{"formula": "ZrxLu1−xGe2 (x = 0.75)", "sg": "No. 63", "case": "random mixed crystal", "xc": "r2SCAN", "mean nearest-neighbor Zr–Ge bond distance [Å]": 2.91, "mean nearest-neighbor Lu–Ge bond distance [Å]": 2.93}
{"formula": "NbVCAs", "sg": "P63/mmc", "case": "random alloy", "xc": "r2SCAN", "mean nearest-neighbor Nb–C bond distance [Å]": 2.20, "mean nearest-neighbor V–C bond distance [Å]": 2.11}
{"formula": "Ba2Mn0.5Zn0.5ReO6", "sg": "Fm-3m", "case": "random alloy", "xc": "r2SCAN+U", "mean nearest-neighbor Mn–O bond distance [Å]": 2.16, "mean nearest-neighbor Zn–O bond distance [Å]": 2.14}
{"formula": "(BixV1−x)2Te3 (x = 0.875)", "sg": "No. 166", "case": "random mixed crystal", "xc": "r2SCAN+rVV10", "mean nearest-neighbor Bi–Te bond distance [Å]": 3.15, "mean nearest-neighbor V–Te bond distance [Å]": 2.85}
{"formula": "Ir1−xAlx (x = 0.746)", "sg": "No. 225", "case": "random mixed crystal", "xc": "r2SCAN", "⟨dNN(Ir–Ir)⟩ [Å]": 2.97, "mean nearest-neighbor Ir–Al bond distance [Å]": 2.67, "⟨dNN(Al–Al)⟩ [Å]": 2.80}
{"formula": "InxMn1−xN (x = 0.625)", "sg": "No. 186", "case": "random mixed crystal", "xc": "r2SCAN", "mean nearest-neighbor In–N bond distance [Å]": 2.16, "mean nearest-neighbor Mn–N bond distance [Å]": 1.98}
{"formula": "Ni1−xCox (x = 0.254)", "sg": "No. 225", "case": "random mixed crystal", "xc": "r2SCAN", "⟨dNN(Ni–Ni)⟩ [Å]": 2.46, "mean nearest-neighbor Ni–Co bond distance [Å]": 2.47, "⟨dNN(Co–Co)⟩ [Å]": 2.44}
{"formula": "InxGa1−xSe (x = 0.625)", "sg": "No. 160", "case": "random mixed crystal", "xc": "r2SCAN+rVV10", "⟨dNN(In–In)⟩ [Å]": 2.77, "mean nearest-neighbor In–Ga bond distance [Å]": 2.62, "mean nearest-neighbor In–Se bond distance [Å]": 2.64, "⟨dNN(Ga–Ga)⟩ [Å]": 2.47, "mean nearest-neighbor Ga–Se bond distance [Å]": 2.47}
{"formula": "Cu2CdSi0.625Ge0.375S4", "sg": "No. 31", "case": "random mixed crystal", "xc": "r2SCAN", "mean nearest-neighbor Si–S bond distance [Å]": 2.15, "mean nearest-neighbor Ge–S bond distance [Å]": 2.24}
{"formula": "InAs1−xSbx (x = 0.889)", "sg": "No. 216", "case": "random mixed crystal", "xc": "r2SCAN+rVV10", "mean nearest-neighbor In–As bond distance [Å]": 2.67, "mean nearest-neighbor In–Sb bond distance [Å]": 2.82}
{"formula": "TixHf1−xSi (x = 0.25)", "sg": "No. 62", "case": "random mixed crystal", "xc": "r2SCAN", "mean nearest-neighbor Ti–Si bond distance [Å]": 2.69, "mean nearest-neighbor Hf–Si bond distance [Å]": 2.73}
{"formula": "CuAlTe1.792Se0.208", "sg": "I-42d", "case": "random alloy", "xc": "r2SCAN+rVV10", "mean nearest-neighbor Cu–Te bond distance [Å]": 2.57, "mean nearest-neighbor Cu–Se bond distance [Å]": 2.44, "mean nearest-neighbor Al–Te bond distance [Å]": 2.63, "mean nearest-neighbor Al–Se bond distance [Å]": 2.44}